First-principles data

[r²SCAN] Ba3Ir2O9 (R-3c, no. 167): largest local moment = 0.96 Bohr magnetons, net magnetization = 0.00 T, energy by which FM order is favored over the best competing order = -78 meV per magnetic atom